compound & space group & system & theory & Ir–Se nearest-neighbour bond length for charge +1 [Å] & displacement of Ir from the lattice site in charge state +1 [Å] \\
\hline
rock-salt PbSe & Fm-3m & Ir on Pb's site & DD-RSH-CAM & 2.52 & 0.01 \\